Crystal & System & Method & Remark & O 1s BE shift (initial state only) vs. mean O BE of the defect-free film [eV] & Initial-state contribution to the O 1s binding energy shift, referenced to the same atom with no defect present [eV] \\
\hline
amorphous InGaZnO$_4$ & O atom (bonded to 2 In and 1 Ga; 3.85 Å from the defect) at an O vacancy (charge 0; the missing O was bonded to 2 In, 1 Ga and 1 Zn; nearest metals In at 1.8 Å, Zn at 1.9 Å, Ga at 2.2 Å, In at 2.7 Å and Zn at 3.2 Å) & DFT-r2SCAN & not checked against measurements; a learned potential made the glass; with the core hole its sign may differ & -0.07 & -0.19 \\